Within HSE, oxygen-site nitrogen paired with oxygen-site nitrogen in orthorhombic HfO2 (Pca2_1, no. 29) (charge +1, spin 1/2, on the O site with 3 Hf at a mean 2.10 Å and the O site with 3 Hf at a mean 2.10 Å, about C1 symmetry, nucleus: N with 1 N at 1.37 Å and 2 Hf at 2.05 to 2.16 Å, part of the defect and with the most spin) (remark: the electron may be partly the host's own) is found to have a net p-electron spin within the atom's projector augmented-wave sphere of 0.368 electrons. Within HSE, magnesium-site gallium paired with magnesium-site boron in rock-salt MgO (charge +1, spin 1/2, about Cs symmetry, nucleus: O with 1 B at 1.53 Å and 5 Mg at 2.09 to 2.40 Å, 1.53 Å from the atom with the most spin, mean of 2 alike) (remark: this charge is never the stable one) is found to have a net p-electron spin within the atom's projector augmented-wave sphere of 0.020 electrons. Oxygen-site sulfur paired with oxygen-site carbon in β-Ga2O3 (C2/m, no. 12) (charge +1, spin 1/2, on the O site with 3 Ga at a mean 1.91 Å and the O site with 3 Ga at a mean 1.91 Å, about C1 symmetry, nucleus: O with 3 Ga at 1.84 to 1.92 Å, 2.9 Å from the atom with the most spin) was studied in HSE (remark: this charge is never the stable one), where its net p-electron spin within the atom's projector augmented-wave sphere equals 0.023 electrons. Oxygen-site nitrogen paired with zirconium-site calcium in baddeleyite (ZrO2) (charge +2, spin 1/2, on the O site with 3 Zr at a mean 2.09 Å, about C1 symmetry, nucleus: O with 4 Zr at 2.11 to 2.29 Å, 2.56 Å from the atom with the most spin) was studied in HSE, where its net p-electron spin within the atom's projector augmented-wave sphere equals 0.012 electrons.